Crystal	Space group	Functional	Result
ScZn3	P63/mmc	r2SCAN	average Bader volume per Sc atom 11.5 Å^3; average Bader volume per Zn atom 17.6 Å^3
C7H7CuINO2	P21/c	r2SCAN+rVV10	average Bader volume per N atom 13.0 Å^3; average Bader volume per H atom 5.7 Å^3; average Bader volume per Cu atom 14.3 Å^3; average Bader volume per C atom 9.3 Å^3; average Bader volume per O atom 18.0 Å^3; average Bader volume per I atom 41.7 Å^3
benavidesite (Pb₄MnSb₆S₁₄)	-	r2SCAN	average Bader volume per Pb atom 24.5 Å^3; average Bader volume per Mn atom 12.0 Å^3; average Bader volume per Sb atom 23.1 Å^3; average Bader volume per S atom 27.4 Å^3
Sc₂Cu₄Ga₃	Cmce	r2SCAN	average Bader volume per Sc atom 11.7 Å^3; average Bader volume per Cu atom 15.8 Å^3; average Bader volume per Ga atom 16.6 Å^3
Ba₃AgZn₂	P4/mmm	r2SCAN	average Bader volume per Ba atom 31.0 Å^3; average Bader volume per Ag atom 38.3 Å^3; average Bader volume per Zn atom 36.5 Å^3
Ti₅CuBi₃	P6₃/mcm	r2SCAN	average Bader volume per Ti atom 12.5 Å^3; average Bader volume per Cu atom 17.8 Å^3; average Bader volume per Bi atom 29.3 Å^3
Cu3Sn	Cmcm	r2SCAN	average Bader volume per Cu atom 12.6 Å^3; average Bader volume per Sn atom 18.2 Å^3
monazite-type AmPO₄	-	r2SCAN	average Bader volume per Am atom 16.8 Å^3; average Bader volume per P atom 2.7 Å^3; average Bader volume per O atom 13.4 Å^3
Pd2Al13	P-1	r2SCAN	average Bader volume per Pd atom 24.0 Å^3; average Bader volume per Al atom 14.2 Å^3
CeSe₂I₂	C2/m	r2SCAN+rVV10	average Bader volume per Ce atom 19.5 Å^3; average Bader volume per Se atom 33.2 Å^3; average Bader volume per I atom 46.0 Å^3
Ca₂Ga₃Al	Cm	r2SCAN	average Bader volume per Ca atom 14.6 Å^3; average Bader volume per Ga atom 26.9 Å^3; average Bader volume per Al atom 17.7 Å^3
NbV5Mn6	Cmmm	r2SCAN	average Bader volume per Nb atom 15.4 Å^3; average Bader volume per V atom 11.7 Å^3; average Bader volume per Mn atom 14.9 Å^3